Computed values

DFT-PBE gives a freestanding sheet of ordered W0.5Mo0.5Te2 (in-plane strain: +2.4%, biaxial) an ionization potential of 4.90 eV.
DFT-PBEsol gives ordered Zr0.75Ti0.25O2 (space group I-42m) (-1% equibiaxial strain in (110)) a lattice constant a of 5.036 Å, a lattice constant c of 10.28 Å, a density of 5.729 g/cm³, a mean distance to the nearest neighbour of 1.978 Å, a shortest distance from O to its first shell of neighbours of 1.845 Å and a longest distance from O to its first shell of neighbours of 2.198 Å.
DFT (LDA) predicts that a freestanding sheet of tin disulfide (SnS2) (in-plane strain: +0.75%, biaxial) (remark: without LO-TO splitting) has a highest zone-center phonon of 356 cm-1.
HSE06@PBE gives AgNaCl2 (space group P-3m1) (-2.25% equibiaxial strain in (0001)) a calculated band gap of 3.13 eV.
DFT-PBEsol gives hafnium oxide (HfO2) (space group Pca21) (under uniaxial strain of -1% in the [100] direction) a hole mass (harmonic mean over directions) of 1.843 m_e, an energy relative to the unstrained cell of 1.112 meV/atom and a uniaxial stress, positive in tension of -3.303 GPa.
DFT-PBEsol predicts that ordered AlP0.4As0.6 (space group I-4m2) (uniaxially strained by +2% along [100], zero transverse strain) has a mean distance to the nearest neighbour of 2.424 Å, a shortest distance from P to its first shell of neighbours of 2.398 Å and a longest distance from P to its first shell of neighbours of 2.413 Å.
PBE+D3(BJ) predicts that Al4N3P (space group P-6m2) has an electron effective mass of 0.20 m_e.
DFT-r2SCAN predicts that SnCuAg (space group I4mm) (P = 16 GPa) has a density of states within about 0.2 eV of the Fermi level of 0.235 states/eV per atom and a mean Fermi velocity of 11.38 10⁵ m/s.
DFT-PBE gives NiFe (space group R-3m) a formation energy of 0.00 eV/atom.
DFT (LDA) gives Sn2Cu5Ag (space group Pm) a lattice constant a of 4.829 Å, a lattice constant b of 4.282 Å, a lattice constant c of 5.479 Å, a density of 9.721 g/cm³, a mean distance to the nearest neighbour of 2.598 Å and a β of the conventional cell of 91.09 °.
DFT-PBE predicts that Cu3AsS4 (space group Pmn21) (+1.5% biaxial strain in the (001) plane, other dimensions held) has a mean distance to the nearest neighbour of 2.307 Å, a shortest distance from As to its first shell of neighbours of 2.305 Å and a longest distance from As to its first shell of neighbours of 2.328 Å.
PBE+U gives MgTl2FeF7 (space group Imma) a lattice constant a of 7.740 Å, a lattice constant b of 10.80 Å and a lattice constant c of 8.388 Å.